Calculated properties

Formula & Symmetry & Case & Functional & Remark & Result \\
\hline
3C-SiC & F-43m & Sb on C's site, charge +1, no free-carrier scattering, 1e20 defects/cm³ & HSE06 (partly with r2SCAN force constants) + T-matrix and Boltzmann transport & the same calculation in r2SCAN missed its lab check on dopants that give free carriers; the defect's scattering is probably a little low; may not be converged in the phonon mesh & relative reduction in κ$_{ph}$ (300 K) 66 %; Δ(1/κ) at room temperature 3.6 m K/kW \\
the gas-phase reaction B(NEt2)3 + H2S → B(NEt2)2(SH) + HNEt2 & - & - & PBE0-D3(BJ) & not checked against measurements & heat of reaction at 298 K (ΔH, negative if exothermic) 13.7 kJ mol⁻¹; reaction entropy ΔS$_{r}$ (298 K, 1 bar) 47 J/(mol K) \\
exchange reaction NbCl$_{5}$(g) + Al(CH$_{3}$)$_{3}$(g) → Nb(CH$_{3}$)Cl$_{4}$(g) + Al(CH$_{3}$)$_{2}$Cl(g) & - & - & PBE0-D3(BJ)//ωB97X-D3(BJ) & not checked against measurements & heat of reaction ΔH at 298 K -51.5 kJ mol⁻¹ \\
4H-SiC (space group P6₃mc) in which Ga replaces 2.08% of the C atoms (1.0×10²¹ cm⁻³) & - & periodic array of neutral dopants, site beside 4 Si (hexagonal), at the undoped r2SCAN lattice, site symmetry 3m, no spin-orbit coupling & TASK on r2SCAN geometries & not checked against measurements; another form is close in energy, and other methods may prefer it; one dopant per cell can't show mixed charge states & host-band free-carrier count per dopant 0.00 \\
cubic copper & #225 & Cl atom adsorption on the (111) surface, unreconstructed, with the A step (close-packed, with a square microfacet), on the vicinal (557) surface with terraces 12.4 Å wide, one Cl per 7.6 Å of step & PBEsol & not checked against measurements & energetic preference for the best step site over the best terrace site (positive for accumulation at steps) 0.31 eV; change in step line energy upon Cl segregation from the terrace to the step edge -40 meV/Å; log10 of the step-to-terrace site occupancy ratio (most stable site of each, dilute Boltzmann estimate at 25 °C) 5.2; log10 of the step-to-terrace site occupancy ratio (most stable site of each, dilute Boltzmann estimate at 200 °C) 3.3; log10 of the step-to-terrace site occupancy ratio (most stable site of each, dilute Boltzmann estimate at 400 °C) 2.3 \\
amorphous In-Ga-Zn oxide (In:Ga:Zn = 1:3:2) & - & O atom (bonded to 2 In, 1 Ga and 1 Zn at 1.86 to 2.39 Å), defect-free, quenched sample 2 & r²SCAN & such values missed their lab check; a learned potential made the glass & ¹⁷O quadrupolar coupling constant C_Q -2.48 MHz; asymmetry parameter η of the electric field gradient tensor 0.82 \\
a-InGaZnO (In:Ga:Zn = 3:2:1) & - & O atom (of a hydroxyl; neighbours Ga at 1.90 Å (which has 4 O), In at 2.21 Å (6 O); H at 0.976 Å; 0.98 Å from the defect) at interstitial H (charge +1; as a hydroxyl; nearest metals Ga at 2.4 Å, Ga at 2.7 Å, In at 2.8 Å, Ga at 3.1 Å and Ga at 3.4 Å) & r²SCAN & such values missed their lab check; a learned potential made the glass & ¹⁷O quadrupolar coupling constant C_Q 7.07 MHz; asymmetry parameter η of the electric field gradient tensor 0.72 \\
uncovered (111) face of CoSi$_{2}$ with a terminal silicon–cobalt–silicon trilayer & - & C atom (bonded to H, 2 C and Pt; one of 3 alike) of intact adsorbed Pt(MeCp)Me3, coverage 0.91 per nm² & RPBE ΔSCF on r2SCAN+rVV10 geometries & not checked against measurements & core-level C 1s binding-energy shift (relative to C bonded to H, 2 C and Pt in gaseous Pt(MeCp)Me3, 1.43, 1.43 and 2.33 Å from its heavy neighbours, after adding the adsorbate-free surface's work function) -0.26 eV \\
F at the Σ3 (112)[1-10] symmetric tilt grain boundary in fcc Ir & - & one solute atom per 0.72 nm² & RPBE & only its sign in r2SCAN was checked against measurements & Rice-Wang change in work of separation per solute atom, solute at its most stable site on either fracture surface (negative if embrittling) -3.59 eV \\
O interstitial in amorphous In-Zn-O (In:Zn = 2:1) & - & at a site where it rests at charge 0 as a peroxide ion, with O bonded to In at 2.26 Å, In at 2.31 Å, In at 2.34 Å, and O bonded to In at 2.22 Å, In at 2.33 Å, Zn at 2.47 Å & HSE06 (relaxed in HSE06) & a learned potential made the glass; not checked against measurements, and a related check on crystals missed; one site in one model & effective Hubbard correlation energy U of the defect -0.77 eV \\
InGaZnO$_{4}$ (amorphous, low density, 5.53 g/cm³) & - & Ga atom (neighbours O at 1.86, 1.89 and 1.92 Å; H at 1.54 Å; nearest metal Ga at 2.75 Å; 1.54 Å from the defect) at an O vacancy holding one H (charge -1; as H on metal; the missing O was bonded to 3 In and 1 Ga; nearest metals Ga at 1.9 Å, In at 2.6 Å, In at 2.7 Å, In at 3.1 Å and Ga at 3.2 Å) & HSE06 ΔSCF on r2SCAN geometries & not checked against measurements; a learned potential made the glass; metals trap two of the electrons, and in HSE06 such forms are almost never as stable as charge +1; includes a lasting rearrangement of the glass; without the cell's charged background, about 0.2 eV higher per unit of positive charge & Ga 2p binding energy relative to the average for gallium in the defect-free film 0.31 eV \\
180° domain boundary on (31$\bar{4}$0) in wurtzite CuBr & - & an IDB* with a kink every 3½ cells, whose step moves those kinks & LDA on r2SCAN+rVV10 geometries & not checked against measurements; the cell's two walls may interact & domain wall formation energy (DWE) 8.7 mJ/m²; domain-wall migration barrier per unit area 39.6 mJ/m² \\
non-crystalline Si$_{3}$N$_{4}$ with 4.3 surface NH$_{2}$ and 4.3 surface NH per square nanometer & - & bis(tert-butylimido)bis(dimethylamido)molybdenum adsorbed on a full inhibitor layer of acetylacetone (enol) (bound by Hacac + NH2* → C5H7O2* + NH3; 3.4 per nm²), 1.16 nm² cell, gas at 10 Pa & transition-state theory on rev-vdW-DF2//r2SCAN+rVV10 & not checked against measurements; crowded by its periodic images; one patch of a glass that a learned potential made; the slab has a lower form; with estimated vibrations & common logarithm of the fraction of sites occupied by the intact molecule at equilibrium at 250 °C, disregarding reactions -9.2 \\
gaseous TaF2⁻ & - & triplet, anion of: tantalum difluoride & ωB97X-D3(BJ) & a ground state's spin is unsure & centre-to-ligand Ta–F distance 1.924 angstrom; angle subtended at Ta by two F atoms 180 ° \\
α-cristobalite SiO$_{2}$(101) surface with 4.9 single silanol groups per nm² & - & Ru atom (in C7H5O2Ru; bonded to 7 C, and to O of the surface) of the adsorbed product of the step O-H* + RuCpEt(CO)2 → O-Ru(C5H5)(CO)2* + C2H6, coverage 0.61 per nm² & HSE06 ΔSCF on r2SCAN+rVV10 geometries & its lab check passed, but had no case like this; its calibration, in a metal, may not carry over; the product may have lower forms; less sure for a transition metal in a compound & Ru 3d5/2 XPS peak position on a binding-energy scale zeroed at the adsorbate-free surface's vacuum level and calibrated with one measured line 288.45 eV \\
the aqueous cleavage of the Si-O bond of Si(OH)3-OZr(OH)3 (a cluster model of a silicate of Zr) by F⁻ & - & 3 further explicit waters, etchant at 1 mol/L, associative path & LC-ωPBE-D3(BJ)/SMD//B3LYP-D4 & this method missed its lab check; includes the metal's uptake of water; the metal may hold too few waters; forms with a further bridge, which can be much lower, were left out & Gibbs energy change ΔG for forming the prereaction complex from the separated reactants at 25 °C -34.1 kJ mol⁻¹; ΔG$_{TS1}$ relative to the sum of the isolated reactants (Si–F bond making, T = 25 °C) 39.9 kJ mol⁻¹; free energy ΔG of the reaction intermediate referenced to infinitely separated reactants (adduct, 25 °C) 1.6 kJ mol⁻¹; ΔG‡(TS2) with respect to the separated reactants for Si–O bond scission at 25 °C 26.7 kJ mol⁻¹; ΔG(separated reactants → product complex) at 25 °C 2.1 kJ mol⁻¹ \\
Os2Al3 & I4/mmm & r2SCAN structure & r2SCAN + spin-orbit coupling + Boltzmann transport with a constant relaxation time & the same calculation in r2SCAN missed its lab check on Hall coefficients for a constant mean free path; so anisotropic that a polycrystal's value can lie far from the mean & ordinary Hall effect (OHE) coefficient in a weak a-axis magnetic field at 295 K (negative for electrons) 2.29 ×10⁻¹⁰ m³/C; ordinary part of the weak-field Hall coefficient at 295 K for H//c (R$_{H}$ < 0 if electron-like) 3.68 ×10⁻¹⁰ m³/C; orientation-averaged normal Hall coefficient at 295 K (low field, negative for n-type conduction) 2.75 ×10⁻¹⁰ m³/C \\
Al$_{2}$O$_{3}$ on In$_{0.5}$Ga$_{0.5}$As(001) with As termination & - & O atom (bonded to 3 Al at 1.77 to 1.90 Å; 1.6 Å into the amorphous Al2O3 from the interface) in a stack & r2SCAN ΔSCF on HSE06 geometries & atoms' shifts narrowly missed their lab check; one small model of the interface; the alloy is an ordered stand-in & core-level shift (CLS) of O 1s from its mean binding energy at interior sites of the amorphous Al$_{2}$O$_{3}$ -0.55 eV \\
gaseous ZnCl(O2CH) & - & - & PBE0-D3(BJ) & - & molecular dipole 2.46 D; E$_{HOMO}$ -8.79 eV; calculated HOMO-LUMO separation 7.54 eV; zero-point vibrational correction 65.5 kJ mol⁻¹; molar entropy under standard conditions of pressure, 298 K 327 J/(mol K); harmonic ν̃ of the most intense IR band 1614 cm^-1 \\
atomic O adsorbed on Si0.5Ge0.5(100)-(2×1), with one H on each dimer atom & - & coverage 0.82 per nm² & RPBE-D3//r2SCAN+rVV10 & not checked against measurements; one random arrangement of the alloy; a bond of the surface opens & adsorption energy (negative if bound) -6.00 eV; binding energy relative to ½ O$_{2}$ (negative = more stable than ½ O$_{2}$) -3.11 eV \\
a stack of amorphous SiO2 between Pt(111) electrodes & - & interface 2 & r²SCAN & one small model of the interface; the same calculation in HSE06 failed its lab check & barrier for electron emission from the metal Fermi level to the oxide conduction band edge 3.69 eV \\
cubic tantalum(IV) carbide & #225 & $\mathrm{Li_{Ta}}$ & r²SCAN & - & Bader charge on Li 0.88 e; magnetic moment on the Li atom 0.0 μ_B; relaxation volume -1.7 Å³; d$_{min}$(Li-C) 2.26 angstrom \\
gas-phase dissociative ionization e⁻ + SbEt2 → SbEt⁺ + C2H5 + 2 e⁻ & - & - & r2SCAN-D4//ωB97X-D3(BJ) & not checked against measurements & thermochemical threshold at 0 K 9.86 eV \\
cubic nickel monoaluminide & #221 & $\mathrm{Mn_{Al}}$ & r²SCAN & not checked against measurements & heat of solution of manganese (references: bulk Mn and bulk Al) 0.80 eV \\
gaseous GeH2(PMe3) & - & name: dihydrido(trimethylphosphine)germanium & ωB97M-V//ωB97X-D3(BJ) & - & Ge 4p character of the orbital vacated on vertical ionization 58 %; Ge 4s character of the orbital vacated on vertical ionization 22 %; H 1s character of the orbital vacated on vertical ionization 11 %; √⟨r²⟩ of the orbital emptied upon vertical ionization 1.8 angstrom \\
chlorine incorporated in place of oxygen in an amorphous oxide of In, Ga and Zn in the atomic ratio 2:1:2 & - & at an O site originally bonded to Zn at 2.03 Å, Zn at 2.08 Å, In at 2.11 Å, In at 2.25 Å, Fermi level at the conduction band minimum, against ½Cl2 and ½O2 & HSE06 (relaxed in HSE06) & a learned potential made the glass; not checked against measurements; one site in one model; includes a lasting rearrangement of the glass; the glass itself moved as HSE06 relaxed it & E^f (q = -1) 1.99 eV \\
gas-phase dissociative ionization e⁻ + GeH2Et2 → GeHEt2 + H⁺ + 2 e⁻ & - & - & CCSD(T)//ωB97X-D3(BJ) & not checked against measurements & thermochemical threshold at 0 K 17.24 eV \\
reaction Nb(N(CH3)2)5(g) + 2 SiCl4(g) + 3/2 H2(g) → NbSi2(s) + 5 HCN(g) + 5 CH4(g) + 8 HCl(g) & - & - & CCSD(T) with measured sublimation enthalpies and rev-vdW-DF2's formation energy of the solid & - & change in enthalpy on reaction, ΔH, at 298 K 8.28 eV \\
amorphous HfO2 with 6.7 OH per nm² & - & reaction O-H* + Hf(MeCp)2Me2 → O-Hf(MeCp)2Me* + CH4 (Hf(MeCp)2Me2 = dimethylbis(methylcyclopentadienyl)hafnium) at a full inhibitor layer of (dimethylamino)trimethylsilane (bound by SiMe3(NMe2) + H* → SiC3H9* + C2H7N; 2.5 per nm²), 1.19 nm² cell & r2SCAN+rVV10 & a surface atom is drawn up, over an unknown barrier; an unconfirmed saddle; one patch of a glass that a learned potential made & Bader charge on the reacting O atom in the transition state -1.27 e; Bader charge on the reacting H atom in the transition state 0.44 e; Bader charge on the reacting Hf atom in the transition state 2.21 e; Bader charge on the reacting C atom in the transition state -0.48 e \\
IrSi & Pnma & free-standing 0.59 nm diameter [001] nanowire, 12 atoms per repeat, as Ir6Si6 & RPBE on rescaled r2SCAN geometries & partly reconstructed from the ideal cut; its moments gain little, and may vanish with more k-points & largest atomic moment, m$_{max}$ 0.34 μ_B; algebraically smallest magnetic moment on any atom (largest moment defined as positive) 0.00 μ_B; signed sum of atomic magnetic moments in the 12-atom cell 0.70 μ_B \\
initially bare m-ZrO$_{2}$($\bar{1}$11) after adsorption of 5.3 HBr/nm² & - & removal of one surface atom as H2O(g), 1.33 nm² cell & rev-vdW-DF2//r2SCAN+rVV10 & not checked against measurements; a rebuilt layer, which a real surface needn't reach; an upper bound & minimum removal energy over the sites sampled, any ligands coming from the surface 1.25 eV \\
gaseous ReH2 & - & name: rhenium dihydride & ωB97X-D3(BJ) & a ground state's spin is unsure & centre-to-ligand Re–H distance 1.759 angstrom; angle subtended at Re by two H atoms 152 ° \\